Calculated properties

Formula  Symmetry  System  Functional  Remark  Result
Li+In co-substituted ZnO in the zinc blende structure (cation site fractions: Li 25%, In 25%)  -  stress-free, one quasi-random Zn24Li12In12O48 cell  LDA  not checked against measurements  a lattice parameter 4.555 Å
MoC  P-6m2  Pt on Mo's site, rich limits set by the pure elements or spontaneous vacancies, ignoring other compounds  r2SCAN  not checked against measurements  solution energy of Pt under Mo-rich conditions, relative to bulk Pt 2.87 eV; solution energy of Pt under C-rich conditions, relative to bulk Pt 2.44 eV
organosilica glass (SiCOH) with Si:CH3 = 3:1 (model composition Si₃₀C₁₀O₅₅H₃₀)  -  reaction Si-O + CH3OH → Si-OCH3 + H-O of one molecule with one Si-O bond, at one 1.6 Å bond picked as typical, with the attacked Si bonded to 4 O, and the leaving O to 2 Si at an angle of 147° to the bond, with the molecule beside it, before it reacts  r2SCAN+rVV10  the glass is a bond-switching model  net atomic charge on the attacked Si (Bader) 3.27 e; partial charge (Bader) on the leaving O -1.64 e; partial charge (Bader) on the molecule's O -1.19 e; Bader charge q(H) of the transferred atom 0.62 e
diffusion of the pair of substitutional Ge and a vacancy on Al sites along the Σ3 (111)[1-10] symmetric tilt grain boundary in CsCl-type IrAl  -  -  RPBE  not checked against measurements  ΔE_seg (reference: same defect in bulk IrAl, negative = segregation favored) 0.45 eV
paraguanajuatite (Bi₂Se₃)  -  P interstitial defect (Pᵢ)  r2SCAN+rVV10 with HSE06 band edges  a lower state may be missing; spin-orbit coupling matters here, and is left out; this method missed its lab check  charge-state transition level (+3/+1) referenced to the VBM 0.65 eV; charge-state transition level (+3/+1) under the CBM 0.16 eV; charge-state transition level (+1/-1) referenced to the VBM 0.66 eV; charge-state transition level (+1/-1) under the CBM 0.15 eV
IrSi  Pnma  Co interstitial defect (Coᵢ)  optB86b-vdW on r2SCAN geometries  not checked against measurements  heat of solution of Co from bulk cobalt 0.72 eV
F-43m GaP host with sulfur incorporated at 1.56% of the phosphorus lattice positions (3.9×10²⁰ cm⁻³)  -  periodic array of neutral dopants, at the undoped r2SCAN lattice, no spin-orbit coupling  r2SCAN  not checked against measurements  number of conduction electrons per impurity atom 1
aminated monoclinic HfO2(001), with 3.8 bridging NH2 and 3.8 bridging OH per nm²  -  band of the O-H stretch of hydrogen-bonded OH bonded to two Hf (the higher in wavenumber of 2 such; one mode per cell) at the reacting site after the step N-H* + MoO2Cl2 → N-MoO2Cl* + HCl, 1.1 nm² cell  r2SCAN+rVV10  such values missed their lab check in r2SCAN+rVV10; the product may have lower forms  harmonic wavenumber 2965 cm^-1; harmonic wavenumber ν̃ of the deuterated analogue (D instead of H) 2164 cm^-1
interstitial H near the interface of Al2O3 on Al0.25Ga0.75N(0001)  -  5.1 Å into the amorphous Al2O3 from interface 1, the Ga face, (0001), of Al0.25Ga0.75N against Al2O3, bonded to 1 O at charge +1, bonded to 2 Al at charge -1  TASK  one site in one model; the H stays a proton, with its electrons on the stack's own atoms; its depth differs with its charge; the same calculation in HSE06 missed its lab check  effective correlation energy U for defect charge q = 0 -3.92 eV
amorphous In-Ga-Zn oxide (In:Ga:Zn = 2:1:3)  -  Zn atom (bonded to 4 O; 2.42 Å from the defect) at interstitial H (charge +1; as a hydroxyl; nearest metals Zn at 2.4 Å, Zn at 2.5 Å, Zn at 2.6 Å, Ga at 2.9 Å and Zn at 3.2 Å)  r2SCAN  such values missed their lab check; a learned potential made the glass; includes a lasting rearrangement of the glass  C_Q(⁶⁷Zn) -10.9 MHz; EFG asymmetry parameter η 0.81
amorphous In-Ga-Zn oxide (In:Ga:Zn = 3:1:2)  -  O atom (neighbours Zn at 1.98 Å (which has 4 O), Zn at 2.04 Å (4 O), In at 2.18 Å (5 O), In at 2.26 Å (5 O); 2.41 Å from the defect) at an O vacancy (charge +2; the missing O was bonded to 2 In and 1 Zn; nearest metals Zn at 2.2 Å, In at 2.6 Å, In at 2.6 Å, Zn at 2.9 Å and In at 3.1 Å)  HSE06 ΔSCF on r2SCAN geometries  not checked against measurements; a learned potential made the glass; without the cell's charged background, about 0.2 eV higher per unit of positive charge  ΔBE(O 1s) relative to the O mean in the defect-free film 0.79 eV
TiN(100) at zero adsorbate coverage  -  etch step O3(g) → O (on 1 Ti) + O2 (on 2 Ti) (O3 breaking its O-O bond), 1.16 nm² cell  r2SCAN+rVV10  not checked against measurements  E_ads of the reactant prior to reaction (more negative = stronger binding) -4.97 eV; energy of the product relative to the separated reactants -8.03 eV
silicon vacancy near the interface between SiO₂ and Si(001) in model 3  -  4.9 Å into the Si from interface 1, at a site bonded to 4 Si  HISS  one site in one model; a metastable level in HSE06; a nearby site is lower; a lower state of another sort isn't counted; a broken-symmetry spin state; the same calculation in HSE06 missed its lab check  Fermi energy relative to the Si VBM at which charge states 0 and -2 are equally stable 1.08 eV
reaction in which two HF molecules split the Si–O bond of Si(OSiH₃)(CH₃)₂–OSiH₃ (a cluster model of a low-dielectric-constant organosilicate) in water  -  3 further explicit waters, etchant at 1 mol/L, its parts already together, direct path with no adduct  ωB97M-V/SMD//B3LYP-D4  this method missed its lab check  ΔG‡ component at 25 °C from the electronic energy in vacuum 58.9 kJ mol⁻¹; continuum solvation correction ΔΔG_solv to the free-energy barrier at 25 °C -42.5 kJ mol⁻¹; ΔZPE term of the free-energy barrier ΔG‡ at 25 °C 1.1 kJ mol⁻¹; thermal enthalpy part of the Gibbs energy barrier at 25 °C -2.0 kJ mol⁻¹; −TΔS‡ at 25 °C 61.8 kJ mol⁻¹
gas-phase abstraction Ir(acac)(CO)2 + O → Ir(CH3C(O)CHC(CH2)O)(CO)2 + OH  -  acac: acetylacetonate  ωB97M-V//ωB97X-D3(BJ)  this method missed its lab check on activation energies  enthalpy of the transition state at 298 K relative to the separated reactants for step 1 of 2 on the triplet pathway 20.7 kJ mol⁻¹
Ru(C₆H₆)* → Ru* + C₆H₆* (RuAl(100), Al-terminated, precovered with 9.3 Al nm⁻²)  -  1.07 nm² cell  rev-vdW-DF2  this method missed its lab check on clean surfaces' barriers; only an estimate, as no saddle converged  forward barrier Ea,fwd, referenced to the adsorbed reactant 1.17 eV; reverse reaction barrier with respect to separately adsorbed products 0.34 eV